We ran PBE on tetragonal ordered HfSn₀.₅Si₀.₅O₄ [I4̄m2] (under uniaxial strain of +1.2% in the [110] direction) and found that its V/N is 12 Å3/atom.
We ran r2SCAN on tetragonal ordered In₀.₅Al₀.₅P [P4̄m2] and found that its mh* (harmonic average over directions) is 0.290 m₀.
When hexagonal ordered InGa₀.₅Al₀.₅O₃ [P6̄m2] is calculated with LDA, the calculated Eg is 1.4 eV.
When rhombohedral ordered Ga₀.₅Al₁.₅O₃ [R3̄] (uniaxially strained by +2% along [112̄0], zero transverse strain) is calculated with PBE, the mean nearest-neighbour distance is 1.894 Å, the minimum first-shell distance around Al is 1.881 Å and the maximum distance from Al to its first-shell neighbors is 2.054 Å.
We ran r2SCAN on tetragonal Pb₂SnTiO₆ [P4mm] (initial space group Cm) and found that its calculated lowest direct band-gap energy E_dir is 2.718 eV.
We ran HSE06@PBE on W2Mo2S7Se [P3m1] (at 1.5 GPa) and found that its calculated Eg is 1.2 eV.
When hexagonal VReS₂Te₂ [P6̄m2] is calculated with r2SCAN, the density of states N(E) averaged over approximately EF ± 0.2 eV is 0.541 states/eV per atom.
When hexagonal NiAg [P6₃/mmc] is calculated with MACE-MPA-0 (machine-learned potential), the Hill-averaged shear modulus GH is 45.35 GPa, the E_Hill is 120.8 GPa, the c11 is 201.0 GPa, the c12 is 108.5 GPa, the c13 is 66.52 GPa and the c33 is 194.6 GPa.
We ran r2SCAN on AgPdVF6 [P31c] and found that its highest spin moment of any atom is 1.690 μB.
We ran r2SCAN on orthorhombic MnI₂O₇ [Cmcm] and found that its highest spin moment of any atom is 2.870 μB.
We ran LDA on ZnAl2SnO6 [P-3m1] (+1% biaxial strain in the (0001) plane) and found that its calculated Eg is 0.0 eV.
We ran r2SCAN on trigonal Y₃Sc₂AlN₆ [P3m1] (remark: doubtful: it includes the strain energy of another functional's geometry) and found that its ΔHf is -1.9 eV atom⁻¹.